Simulation summary

[r2SCAN+SOC] ordered Ta1.5Nb1.5WC2 [No. 156], P atom occupying a C lattice site (PC) (next to 3 Nb and 3 W), sublattice concentration 1/16: N(E) within ~0.4 eV of E_F = 0.359 states/eV per atom
[DFT (r2SCAN)] PtAgHg3Cu3 [No. 47]: N(E) within ~0.4 eV of E_F = 0.300 states/eV per atom
[DFT (r2SCAN)] CaIr4Zn8 [No. 139], neutral Ca-on-Ir antisite (CaIr), supercell of 26 atoms: N(E) within ~0.4 eV of E_F = 0.384 states/eV per atom
[optB88-vdW] L12 Pt3Ag [No. 221], Y atom occupying an Ag lattice site (YAg), 12.5% Y doping: N(E) within ~0.4 eV of E_F = 0.919 states/eV per atom
[HSE12s] BaNbNiAs2 [I-4m2], neutral Ni interstitial, 25-atom cell: N(E) within ~0.4 eV of E_F = 0.263 states/eV per atom
[BEEF-vdW] Ba2MgRuO6 [Fm-3m] (remark: not the ground state): N(E) within ~0.4 eV of E_F = 0.377 states/eV per atom, spin polarisation in the vicinity of the Fermi level = 73.27 %, maximum local spin moment = 1.252 μ_B
[HISS] trinickel boride (Ni3B) [No. 1]: N(E) within ~0.4 eV of E_F = 0.395 states/eV per atom
[DFT (PBEsol)] half-Heusler ZrRuSb: N(E) within ~0.4 eV of E_F = 1.106 states/eV per atom